DFT results

fluorinated MgO(111), with 13.1 bridging F per nm², recoil ejection of MgF from the surface, kick along the outward normal to the group MgF as a whole with ligands that it shared with its neighbours, which has 3 Mg-O, 2 Mg-F and 2 F-Mg bonds to the surface and whose Mg lies 0.96 Å below the highest atom, 0.91 nm² cell at 0 K, one trajectory after a recoil of 14.01 eV; r²SCAN molecular dynamics; height gain of the MgF after 6.94 fs: 0.540 angstrom; height gain of the MgF after 14.3 fs: 1.06 angstrom; height gain of the MgF after 21.82 fs: 1.57 angstrom; height gain of the MgF after 29.54 fs: 2.06 angstrom; height gain of the MgF after 37.98 fs: 2.56 angstrom; height gain of the MgF after 47.43 fs: 3.08 angstrom